Computed values

compound  space group  system  method  remark  result
complex of one Hf-site Al dopant and one O vacancy at the (011)-oriented head-to-tail 90° domain wall of polar orthorhombic HfO$_2$ (Pca21)  -  a twin that exchanges b and c, by the operation (a,c,b), charge +1, defect at (0.5, 0, 0.5) and (0.25, -0.25, 0.75) of the non-polar parent's cell, 3-fold O site, one defect per 74 Å² of wall, wall moving with oxygen staying in its cation tetrahedron  r2SCAN on r2SCAN+rVV10 geometries  not checked against measurements  pristine-wall migration barrier for the same area of wall 0.064 eV
wurtzite AlN  P63mc  Na on Al's site, charge +2, spin 1, about C3v symmetry, nucleus: Al with 4 N at 1.86 to 1.89 Å, 1.89 Å from the atom with the most spin, mean of 6 alike  HSE06  the ground state is unsure; may be spin-contaminated  ²⁷Al nuclear quadrupole coupling constant (NQCC) 4.78 MHz; quadrupole asymmetry parameter 0.84; Voronoi spin population of the atom -0.002 electrons; s-orbital spin population in the atom's PAW sphere -0.003 electrons; PAW-sphere p spin population of the atom -0.006 electrons; N$_d$↑ − N$_d$↓ in the atom's PAW sphere 0.004 electrons
reaction Ti(CH3CH(CH2)CH3)CpCl2* → Ti(CH3C(CH2)CH3)CpCl2* + H* on Al-terminated γ-TiAl(110)  -  -  rev-vdW-DF2  the barrier may be far too high, as the path may not begin at the reactant's lowest pose; further bonds break past the saddle  C–H distance in the transition state, breaking bond 1.56 Å; q$_{Bader}$(ads) at the TS -1.64 e; ZPVE correction to the forward barrier height -0.13 eV
Cu  Fm-3m  cleavage through a sheet of Ag on Cu sites in the (111) plane, 2.01 Ag per nm² or 1 per 9 primitive cells of the plane, neutral cell, cut between atomic planes 2.06 Å apart, with Ag on the relaxed surface after cleaving  r²SCAN  -  Bader charge on Ag -0.13 e; minimum Ag-Cu distance 2.589 Å; height h_Ag above the highest host surface atom 0.31 Å
AlH(CH$_3$) adsorbed on the mixed aluminum/iridium-terminated (110) face of IrAl already covered with 7.8 chlorine atoms per square nanometer  -  A = 1.02 nm²  optB88-vdW//rev-vdW-DF2  the same calculation in rev-vdW-DF2 missed its lab check on clean surfaces; the layer rearranges into a higher form than its reference, and a lower one may exist; a bond is so stretched that an adsorbate may be little more than its pieces  change in E$_{ads}$ with respect to the pristine surface (positive = less strongly bound) 0.21 eV
gaseous PMe2(NiPr2)  -  name: (diisopropylamino)dimethylphosphine  binary-encounter-Bethe (BEB) theory on Hartree-Fock orbitals with an ωB97M-V threshold  not checked against measurements  k$_{iz}$ (Maxwellian, T$_e$ = 2 eV) 9e-16 m³/s; k$_{iz}$ (Maxwellian, T$_e$ = 3 eV) 6e-15 m³/s; k$_{iz}$ (Maxwellian, T$_e$ = 5 eV) 3.6e-14 m³/s; k$_{iz}$ (Maxwellian, T$_e$ = 10 eV) 1.9e-13 m³/s
a-InGaZnO (In:Ga:Zn = 10:1:1)  -  O atom (bonded to 3 In; 3.57 Å from the defect) at interstitial H (charge +1; as a hydroxyl; nearest metals In at 2.8 Å, In at 2.9 Å, In at 2.9 Å, In at 3.0 Å and In at 3.0 Å)  HSE06 on r2SCAN geometries  such values missed their lab check; a learned potential made the glass; includes a lasting rearrangement of the glass  ¹⁷O quadrupole coupling constant (C_Q) 5.17 MHz
Si  #227  interstitial Hf at the Lomer edge dislocation, Burgers vector 1/2⟨110⟩, line along ⟨110⟩, glide plane (001), core structure: 5/7 ring, one defect per 15.4 Å of line  dielectric-dependent r2SCAN hybrid on r2SCAN geometries  the same calculation in r2SCAN missed its lab check; may be much too strong, as the cell's other dislocations add to the shear; the crystal between the cell's cores is strongly sheared  binding energy to the dislocation (positive = attractive) for a mid-gap Fermi level, charge state 0 at the core and +1 in the bulk 1.67 eV
initially clean Au(111) after adsorption of 3.4 Cl atoms per nm²  -  reaction HCl(g) → Cl(surface) + 1/2 H2(g), cell area 0.87 nm²  r2SCAN+rVV10  this method missed its lab check  mean ΔE$_{rxn}$ from zero up to this coverage -0.34 eV
α-AlF3(01-12) at its sixfold site  -  ligand transfer F* + AlCl(CH3)2 → CH3* + AlFCl(CH3), which hands CH3 to a top Al atom (originally bonded to 6 F; already with 1 CH3 in place of as many F), 1.92 nm² cell  RPBE//r2SCAN+rVV10  r2SCAN+rVV10 missed its lab check on barriers; a lower path may exist  activation energy E$_a$, referenced to the adsorbed state 2.11 eV; transition-state energy vs. reactants at infinite separation 1.22 eV; reverse barrier from the adsorbed products 0.50 eV
a 2-atom Pt cluster on Rh(111)  -  lowest form found, unreacted with the surface  PBEsol  the same calculation in r2SCAN+rVV10 missed its lab check; the program warned about an electronic state  E$_b$/n relative to isolated gas-phase atoms (positive = bound) 5.46 eV
Si-terminated HfSi(210) slab with SiHF$_3$ adsorbed (bulk axes b < c < a)  -  -  detailed balance with unit sticking on r2SCAN+rVV10//rev-vdW-DF2  the same calculation in rev-vdW-DF2 missed its lab check on binding energies; some starts fell apart, so it may be short-lived  common logarithm of the desorption rate coefficient k$_{des}$ in s⁻¹ at 200 °C 4.4; common logarithm of the desorption rate coefficient k$_{des}$ in s⁻¹ at 300 °C 6.5; common logarithm of the desorption rate coefficient k$_{des}$ in s⁻¹ at 400 °C 8.0
Ti substituting for Si at the coincidence interface of Si-terminated CoSi$_2$(111) with two sheets of graphene  -  most stable solute position, coverage one atom per 1.10 nm², 3:7 matching of surface cells, rotation 10.9°, graphene strain 0.1% and 0.1%  r2SCAN+rVV10  an idealized interface, with no sites tried inside the graphene  distance from the Ti solute to the nearest Co atom 2.34 Å; distance from the Ti solute to the nearest Si atom 2.66 Å; Bader charge of the titanium solute 1.43 e; V$_{Vor}$(Ti solute) 14.0 Å3
SiH$_3$Cl adsorbate on delta-Ni$_2$Si(100) indexed with b < a < c, Ni termination, precovered with CH$_2$CHCH$_2$ at 2.9 nm⁻²  -  A = 1.05 nm²  rev-vdW-DF2  this method missed its lab check on clean surfaces; the layer rearranges into a higher form than its reference, and a lower one may exist; it may split as it lands  change in E$_{ads}$ with respect to the pristine surface (positive = less strongly bound) 0.73 eV
a 4-atom Zn cluster on bare InP(110)  -  lowest form found, unreacted with the surface  rev-vdW-DF2  the same calculation in r2SCAN+rVV10 missed its lab check; may include a change of the surface itself; the intact adatom is only metastable; the flat form isn't level  energy required to detach a single atom from the cluster onto the bare surface as an isolated adatom -0.18 eV
ordered In$_{0.75}$Al$_{0.25}$As  #215  interstitial platinum (Pt$_{i}$), ordered phase of the alloy  G₀W₀@r2SCAN + r2SCAN+rVV10 relaxation energies  a lower state may be missing; spin-orbit coupling matters here, and is left out; less sure for a partly filled d or f shell; not converged with the cell's size; not checked against measurements  (+/0) level relative to the valence band maximum 0.31 eV
ligand-exchange intermediate for PtF$_6$(g) + BCl$_3$(g) → PtClF$_5$(g) + BCl$_2$F(g)  -  triplet, whose only reacting bonds are the old Pt-F and the new B-F  PBE0-D3(BJ)//ωB97X-D3(BJ)  not checked against measurements; strong spin-orbit coupling is left out  H − H(separated reactants) at 298 K -63.6 kJ/mol
Ti2N  P42/mnm  Rh migration by the vacancy mechanism, on Ti's site, paired with a vacancy of Ti, rich limits set by the pure elements or spontaneous vacancies, ignoring other compounds  optB86b-vdW on r2SCAN geometries  the same calculation in r2SCAN missed its lab check; diffusion in real samples may be far faster  Ti-rich activation energy for diffusion via equilibrium vacancies 5.62 eV; N-rich activation energy for diffusion via equilibrium vacancies 3.44 eV
anatase (TiO$_2$)  -  nickel dopant on a titanium site (NiTi), spin-polarized, total moment 1 μB at charge state -1 and 2 μB at charge state -2  DD-r2SCAN  the host also self-traps holes; such values missed their lab check  vertical excitation energy from the VBM to the defect level, initial charge state -1 2.84 eV
amorphous In-Ga oxide (In:Ga = 2:1)  -  O atom (neighbours Ga at 1.89 Å (which has 6 O), In at 2.23 Å (6 O), In at 2.26 Å (6 O), In at 2.28 Å (4 O); 3.51 Å from the defect) at an O vacancy (charge 0; the missing O was bonded to 2 In and 2 Ga; nearest metals In at 1.7 Å, Ga at 1.7 Å, In at 2.1 Å, Ga at 2.9 Å and Ga at 3.6 Å)  LAK on r2SCAN geometries  such values missed their lab check; a learned potential made the glass; includes a lasting rearrangement of the glass; the sign means little, as η is near 1  ¹⁷O quadrupole coupling constant (C_Q) -1.80 MHz; η (EFG) 0.92
α-Ge  -  substitutional phosphorus next to substitutional bismuth (PGe–BiGe), spin-polarized, total moment 0 μB at charge state +2 and 1 μB at charge state +1  HSE06  one charge is never the lowest (negative U); the pair isn't bound at some charges  (2+/+) level relative to the valence band maximum 0.33 eV; (2+/+) level's depth below the conduction band minimum 0.47 eV
the aqueous oxidation of the Si-H bond of SiH2(SiH3)-H (a cluster model of silicon) by peracetic acid  -  3 further explicit waters, etchant at 1 mol/L, one-step oxidation  LC-ωPBE-D3(BJ)/SMD//B3LYP-D4  this method missed its lab check; the change with temperature is unreliable  per-bond log10 TST rate (rate in s⁻¹) for 1 M etchant at T = 80 °C -12.2
a-InGaZnO (In:Ga:Zn = 1:4:1)  -  O atom (of a hydroxyl; neighbours Ga at 1.96 Å (which has 6 O), Zn at 2.01 Å (4 O), Ga at 2.13 Å (5 O); H at 0.983 Å; 0.98 Å from the defect) at interstitial H (charge -1; as a hydroxyl; nearest metals Zn at 2.4 Å, Ga at 2.4 Å, Ga at 2.4 Å, Ga at 2.5 Å and Ga at 2.7 Å)  LAK ΔSCF on r2SCAN geometries  a learned potential made the glass; metals trap two of the electrons, and in HSE06 such forms are almost never as stable as charge +1; includes a lasting rearrangement of the glass; without the cell's charged background, about 0.2 eV higher per unit of positive charge  O 1s core-level shift (CLS) from the mean O binding energy in the pristine film 0.86 eV
rutile GeO2 (P42/mnm) with Ti on 2.08% of the Ge sites (7.5×10²⁰ cm⁻³)  -  periodic array of neutral dopants, at the undoped r2SCAN lattice, no spin-orbit coupling  r²SCAN  not checked against measurements  ratio of free-carrier concentration in the host bands to dopant concentration 0.00